Simulation summary

α-ThSi2-type lanthanum disilicide, crystal structure from r2SCAN / LAK + Boltzmann transport with a constant mean free path (remark: the same calculation in r2SCAN missed its lab check) / ordinary Hall effect (OHE) coefficient in a weak a-axis magnetic field at 295 K (negative for electrons) -2.41 ×10⁻¹⁰ m³/C / 295 K low-field ordinary Hall coefficient (B along c, electrons negative, holes positive) 2.07 ×10⁻¹⁰ m³/C / orientationally averaged weak-field ordinary Hall coefficient at 295 K -0.916 ×10⁻¹⁰ m³/C
Ag$_2$BaGe$_2$ in I4/mmm, crystal structure from r2SCAN / PBEsol + Boltzmann transport with a constant relaxation time (remark: the same calculation in r2SCAN missed its lab check on Hall coefficients for a constant mean free path) / ordinary Hall effect (OHE) coefficient in a weak a-axis magnetic field at 295 K (negative for electrons) 0.885 ×10⁻¹⁰ m³/C / 295 K low-field ordinary Hall coefficient (B along c, electrons negative, holes positive) -0.388 ×10⁻¹⁰ m³/C / orientationally averaged weak-field ordinary Hall coefficient at 295 K 0.460 ×10⁻¹⁰ m³/C
ε-Ti2N in P42/mnm, r2SCAN structure / PBEsol + Boltzmann transport with a constant mean free path (remark: the same calculation in r2SCAN missed its lab check; so anisotropic that a polycrystal's value can lie far from the mean) / ordinary Hall effect (OHE) coefficient in a weak a-axis magnetic field at 295 K (negative for electrons) -2.55 ×10⁻¹⁰ m³/C / 295 K low-field ordinary Hall coefficient (B along c, electrons negative, holes positive) 10.1 ×10⁻¹⁰ m³/C / orientationally averaged weak-field ordinary Hall coefficient at 295 K 1.68 ×10⁻¹⁰ m³/C
B11 AuTi / r²SCAN + Boltzmann transport with electron-phonon scattering (remark: this method missed its lab check on Hall coefficients for a constant mean free path; so anisotropic that a polycrystal's value can lie far from the mean) / ordinary Hall effect (OHE) coefficient in a weak a-axis magnetic field at 295 K (negative for electrons) 1.19 ×10⁻¹⁰ m³/C / 295 K low-field ordinary Hall coefficient (B along c, electrons negative, holes positive) 1.24 ×10⁻¹⁰ m³/C / orientationally averaged weak-field ordinary Hall coefficient at 295 K 1.21 ×10⁻¹⁰ m³/C / 295 K Hall mobility calculated from directional means (phonon scattering only) 7.6 cm² V⁻¹ s⁻¹
A15 IrMo$_3$, crystal structure from r2SCAN / PBEsol + Boltzmann transport with a constant relaxation time (remark: the same calculation in r2SCAN missed its lab check on Hall coefficients for a constant mean free path; the lattice has imaginary phonons at 295 K in one or more functionals; the mean Hall coefficient's sign depends on the scattering that is assumed) / weak-field ordinary Hall coefficient at 295 K -0.144 ×10⁻¹⁰ m³/C
LaAuCd in P-62m, r2SCAN structure / HSE06 + Boltzmann transport with a constant mean free path (remark: the same calculation in r2SCAN missed its lab check; a component's sign depends on the scattering that is assumed) / ordinary Hall effect (OHE) coefficient in a weak a-axis magnetic field at 295 K (negative for electrons) 0.468 ×10⁻¹⁰ m³/C / 295 K low-field ordinary Hall coefficient (B along c, electrons negative, holes positive) 4.47 ×10⁻¹⁰ m³/C / orientationally averaged weak-field ordinary Hall coefficient at 295 K 1.80 ×10⁻¹⁰ m³/C
NiAs-type niobium monosulfide, crystal structure from r2SCAN / PBEsol + Boltzmann transport with a constant mean free path (remark: the same calculation in r2SCAN missed its lab check; the lattice has imaginary phonons at 295 K in one or more functionals) / ordinary Hall effect (OHE) coefficient in a weak a-axis magnetic field at 295 K (negative for electrons) -1.69 ×10⁻¹⁰ m³/C / 295 K low-field ordinary Hall coefficient (B along c, electrons negative, holes positive) -0.368 ×10⁻¹⁰ m³/C / orientationally averaged weak-field ordinary Hall coefficient at 295 K -1.25 ×10⁻¹⁰ m³/C
Ga$_4$Ba in I4/mmm, crystal structure from r2SCAN / LAK + Boltzmann transport with a constant mean free path (remark: the same calculation in r2SCAN missed its lab check; the mean Hall coefficient's sign depends on the scattering that is assumed) / ordinary Hall effect (OHE) coefficient in a weak a-axis magnetic field at 295 K (negative for electrons) 0.754 ×10⁻¹⁰ m³/C / 295 K low-field ordinary Hall coefficient (B along c, electrons negative, holes positive) -2.80 ×10⁻¹⁰ m³/C / orientationally averaged weak-field ordinary Hall coefficient at 295 K -0.431 ×10⁻¹⁰ m³/C